DFT results

VCoP (Pnma); DFT (r2SCAN); heat of formation -0.8 eV/atom
geikielite (MgTiO3) (R-3); r2SCANh; calculated band gap 5.0 eV [observed: band gap 3.7 eV (298 K)]
Y2Ir2In (No. 65); DFT (r2SCAN); heat of formation -0.8 eV/atom
K2Ag2SnS4 (No. 70); r2SCAN+rVV10; volume per atom 26 A^3/atom